At the r²SCAN level, Al(Ti) in TiSi2 (titanium disilicide) (No. 70) shows a partial charge on aluminum from Bader analysis of 1.80 e, an atomic magnetic moment of aluminum of 0.0 Bohr magnetons, a relaxation volume of 1.5 Å^3, a minimum Al-Si distance of 2.60 angstrom and a minimum Al-Ti distance of 3.18 angstrom.
According to r²SCAN, Rh(Al) in corundum (alumina) (charge 0, atom: Al with 6 O at 1.85 to 2.01 Å, 2.6 Å from the defect) has a net Bader charge on Al in the ground state of 2.51 e and a change in Al Bader charge relative to the perfect crystal of 0.00 e.
According to r²SCAN on r²SCAN+rVV10 geometries, a surface Al atom (bonded to 6 Ni and 4 Al, and to O of the adsorbate; level with the adsorbate-free surface's top heavy atom; one of 2 alike) beside intact adsorbed acetone on bare NiAl (110) substrate (coverage 1.08 × 10¹⁴ cm⁻²) has a net Bader charge of the aluminum atom in the ground state of 1.78 e and a net Bader charge of the core-ionized aluminum atom, core-hole charge included of 0.46 e.
According to r²SCAN, interstitial Al in amorphous TaB2 (relaxation started from the biggest holes in the network, averaged over sites) (remark: a learned potential made the glass) has a Bader effective charge of Al at its stable site, positive for electron loss of 2.19 e, a volume of the Bader basin of Al at its resting site of 4.5 Å^3, a local magnetic moment of Al in the relaxed position of 0.0 Bohr magnetons and a shortest Al–X distance (X = any atom), relaxed geometry of 2.06 angstrom.
According to r²SCAN on r²SCAN+rVV10 geometries, a surface Al atom (bonded to 6 Ru and 3 Al, and to Co of the adsorbate; level with the adsorbate-free surface's top heavy atom) beside intact adsorbed CoCp(CO)2 on bare RuAl (110) substrate (coverage 1.00 × 10¹⁴ cm⁻²) has a net Bader charge of the aluminum atom in the ground state of 1.81 e and a net Bader charge of the core-ionized aluminum atom, core-hole charge included of 0.36 e.
According to r²SCAN on r²SCAN+rVV10 geometries, a surface Al atom (bonded to 3 N, and to O of the adsorbate; 0.1 Å below the adsorbate-free surface's top heavy atom) beside intact adsorbed H2O2 on bare AlN (10-10) substrate (coverage 1.08 × 10¹⁴ cm⁻²) (remark: at best metastable, as a reacted form is lower) has a net Bader charge of the aluminum atom in the ground state of 2.41 e and a net Bader charge of the core-ionized aluminum atom, core-hole charge included of 2.72 e.
According to r²SCAN, interstitial Al in amorphous La2O3 (defect charge +3, ensemble average over cells) (remark: a learned potential made the glass) has a Q_Bader(Al) at the saddle point of the migration path of 2.51 e, a M_tot at the migration TS of 0 Bohr magnetons, a d_min(Al–X), X = any atom, migration saddle point of 1.71 angstrom and a glass strain energy at the top of the migration barrier of 6.78 eV.
According to r²SCAN, an Al atom (bonded to 1 O at 1.88 Å, 1 N at 2.00 Å and 3 Ti at 2.81 to 2.98 Å; bonded to the added N; in the electrode's outer plane) at interstitial N (0.4 Å outside the electrode's outer plane) in a stack of monoclinic HfO2(001) between Ti3AlC(001) electrodes (remark: one small model of the interface; the stack's own moments are left out) has a ground-state net Bader charge on the aluminum atom of 0.57 e.
According to r²SCAN on r²SCAN+rVV10 geometries, an Al atom (bonded to 3 Cl, and to O of the surface) of intact adsorbed AlCl3 on bare MgO(100) (coverage 0.71 per nm²) has a net Bader charge of the aluminum atom in the ground state of 2.40 e, a net Bader charge of the core-ionized aluminum atom, core-hole charge included of 2.63 e and a Bader electron gain ΔN of the adsorbate in response to core ionization (overestimates the transferred charge) of 0.21.
According to r²SCAN, N(O) in rhombohedral perovskite lanthanum aluminate (charge -1, atom: Al with 1 N at 1.90 Å and 5 O at 1.92 to 1.93 Å, 1.9 Å from the defect) has a net Bader charge on Al in the ground state of 2.50 e and a change in Al Bader charge relative to the perfect crystal of -0.02 e.
At the r²SCAN on r²SCAN+rVV10 geometries level, an Al atom (bonded to F and 2 C, and to O of the surface) of intact adsorbed AlMe2F on α-cristobalite SiO2(101) with 4.9 single silanols per nm² (coverage 0.61 per nm²) shows a net Bader charge of the aluminum atom in the ground state of 2.36 e, a net Bader charge of the core-ionized aluminum atom, core-hole charge included of 2.57 e and a Bader electron gain ΔN of the adsorbate in response to core ionization (overestimates the transferred charge) of 0.13.
According to r²SCAN on r²SCAN+rVV10 geometries, an Al atom (bonded to 3 C) of gaseous triethylaluminium (AlEt3) (isolated, in vacuum) has a net Bader charge of the aluminum atom in the ground state of 2.22 e and a net Bader charge of the core-ionized aluminum atom, core-hole charge included of 2.20 e.
At the r²SCAN+rVV10 level, one Al atom on free-standing monolayer 1H-MoS2 with one S vacancy in the upper face (where it lands from above) shows a Bader partial charge of aluminum of 0.81 e, a μ_Al (Hirshfeld) of 0.84 Bohr magnetons, a net spin moment of 3 Bohr magnetons and a minimum Al–Mo distance of 2.75 angstrom.
According to r²SCAN, interstitial Al in amorphous Ru80P20 (relaxation started from the biggest holes in the network, averaged over sites) (remark: a learned potential made the glass) has a QTAIM charge of Al at the saddle point of the hop with the smallest migration barrier of 2.09 e, a V_B(Al) at the TS of the lowest-E_a hop of 5.0 Å^3, a m_Al at the transition state (TS) of the lowest-barrier hop of 0.0 Bohr magnetons and a distance between Al and the closest neighboring atom at the saddle point of the lowest-barrier jump of 2.35 angstrom.
According to r²SCAN, interstitial Al in amorphous TiSi2O6 (charge +3 e, most stable site in each amorphous cell, cell-averaged) (remark: a learned potential made the glass) has a Bader partial charge of aluminum of 2.61 e and a net spin moment of 0 Bohr magnetons.